Calculated properties

[r²SCAN+rVV10] ZnSb (Imm2): density of states at the Fermi energy = 0.25 per eV per atom
[r2SCAN] GdV2Al20 (Fd-3m, #227): density of states at the Fermi energy = 0.33 per eV per atom
[r2SCAN] Zr10CoBi6 (P-31m, #162): density of states at the Fermi energy = 0.79 per eV per atom
[r2SCAN] BaZn2Sn2 (I4/mmm, #139): density of states at the Fermi energy = 0.23 per eV per atom
[r2SCAN] FeNi15Cu4 (P4/mmm): density of states at the Fermi energy = 0.73 per eV per atom
[r2SCAN] La2Cu3InSn4 (P-4m2, #115): density of states at the Fermi energy = 0.16 per eV per atom
[r2SCAN] SrCu4Al6 (P-6m2, #187): density of states at the Fermi energy = 0.24 per eV per atom
[r2SCAN] La2Ta2O5Se2 (I4/mmm): density of states at the Fermi energy = 0.28 per eV per atom
[r²SCAN+rVV10] Sn4AsTe2Se (P2/m): density of states at the Fermi energy = 0.33 per eV per atom
[r2SCAN] VNi15Sn4 (P4/mmm, #123): density of states at the Fermi energy = 0.24 per eV per atom
[r2SCAN] ScNi4Zn8 (I4/mmm, #139): density of states at the Fermi energy = 0.50 per eV per atom
[r2SCAN] Pb (Im-3m, #229): density of states at the Fermi energy = 0.58 per eV per atom
[r2SCAN] La2HfCo9 (R-3m, #166): density of states at the Fermi energy = 0.93 per eV per atom
[r2SCAN] Sc2Ni3Pt3 (Pmmm): density of states at the Fermi energy = 0.53 per eV per atom
[r2SCAN] HfRh6Sb (P4/mmm, #123): density of states at the Fermi energy = 0.56 per eV per atom
[r2SCAN] VMo2 (Cmcm, #63): density of states at the Fermi energy = 0.52 per eV per atom
[r2SCAN] YCu2Si2 (I4/mmm, #139): density of states at the Fermi energy = 0.23 per eV per atom
[r2SCAN] Sr4Tl3Pb (I4/mmm): density of states at the Fermi energy = 0.46 per eV per atom
[r2SCAN] Ca3Cu3Si (C2/m): density of states at the Fermi energy = 0.45 per eV per atom
[r2SCAN] Zr6Cu16Al7 (Fm-3m): density of states at the Fermi energy = 0.39 per eV per atom
[r2SCAN] Y4Ir3Ge (Pmm2, #25): density of states at the Fermi energy = 0.49 per eV per atom
[r2SCAN] Ru2TiGa (P4/mmm, #123): density of states at the Fermi energy = 0.60 per eV per atom
[r2SCAN] Sc2Pt9Ga (P4/mmm): density of states at the Fermi energy = 0.67 per eV per atom
[r2SCAN] LaAu2GaGe (P4/nmm, #129): density of states at the Fermi energy = 0.34 per eV per atom